Calculated properties

When the (010) surface of MgCdO2 [Pmmn] (9.0 Å film) is calculated with r2SCAN, the surface energy is 0.80 J/m².
When the (112̄0) surface of hexagonal NiCu₃ [P6̄m2, hexagonal] (6.2 Å film) is calculated with r2SCAN (remark: doubtful: it includes the strain energy of another functional's geometry), the surface energy is 1.96 J/m².
When the (110) surface of tetragonal Zr₂CrZn [P4/mmm, tetragonal] (4.6 Å film) is calculated with BEEF-vdW (remark: doubtful: it includes the strain energy of another functional's geometry), the surface energy is 1.73 J/m².
When the (100) surface of tetragonal Ti₅PdSb₂ [I4/mcm, tetragonal] (10.4 Å film) is calculated with SG4 (remark: doubtful: it includes the strain energy of another functional's geometry), the surface energy is 1.70 J/m².
When the (101̄0) surface of trigonal Ga₅AlN₃As₃ [P31m, trigonal] (16.0 Å film) is calculated with PET-MAD-S 1.6 (machine-learned potential), the surface energy is -0.20 J/m².
When the (112̄0) surface of rhombohedral InAlAsSb [R3m, rhombohedral] (4.3 Å film) is calculated with r2SCAN+SOC (remark: doubtful: it includes the strain energy of another functional's geometry), the surface energy is 0.44 J/m².
We ran HSE12s on the (112̄0) surface of rhombohedral Mg₃Y₄Bi [R3̄m, rhombohedral] (5.3 Å film) (remark: doubtful: it includes the strain energy of another functional's geometry) and found that its surface energy is 0.85 J/m².
We ran r2SCAN on the (112̄0) surface of rhombohedral Ba₂AuO₂Br [R3̄m, rhombohedral] (4.3 Å film) and found that its surface energy is 0.47 J/m².
When the (110) surface of cubic TaRuCoZn [F4̄3m, cubic] (12.7 Å film) is calculated with BLYP (remark: doubtful: it includes the strain energy of another functional's geometry), the surface energy is 1.86 J/m².
We ran PBEsol on the (110) surface of tetragonal Sc₃Co₂Pd [P4/mmm, tetragonal] (8.9 Å film) and found that its surface energy is 1.67 J/m².
When the (110) surface of tetragonal FePd₄ [I4/m, tetragonal] (8.6 Å film) is calculated with MEAM (force field), the surface energy is 1.97 J/m².
We ran PBEsol on the (112̄0) surface of trigonal NaAg₂TlSe₂ [P3̄m1, trigonal] (11.1 Å film) and found that its surface energy is 0.37 J/m².
We ran optB88-vdW on the (100) surface of tetragonal WPtAu [P4/nmm, tetragonal] (9.7 Å film) (remark: doubtful: it includes the strain energy of another functional's geometry) and found that its surface energy is 2.25 J/m².
We ran PBEsol on the (100) surface of orthorhombic Sc₃SeS₂ [Immm, orthorhombic] (7.4 Å film) and found that its surface energy is 1.06 J/m².
We ran r2SCAN+rVV10 on the (110) surface of tetragonal Ti₃Pd₂ [P4/mmm, tetragonal] (4.0 Å film) (remark: doubtful: it includes the strain energy of another functional's geometry) and found that its surface energy is 2.06 J/m².
When the (101) surface of tetragonal Sc₂HfIr₃ [P4/mmm, tetragonal] (11.9 Å film) is calculated with TM (remark: doubtful: it includes the strain energy of another functional's geometry), the surface energy is 2.62 J/m².